DFT results

Zn3Au2 in Fdd2, (010) face, 13.2 Å slab by r²SCAN -> vacuum work function 4.57 eV
MgCa4 in P-421c, (110) face, 5.0 Å slab by GGA-PBEsol -> vacuum work function 2.71 eV